{"compound": "PtSi (101) deposited on CuAl₂ (110)", "method": "r²SCAN+rVV10", "work of separation [J/m^2]": 2.66, "shortest nearest-neighbour distance across the interface [Å]": 2.45, "contact potential across the interface [eV]": 0.550}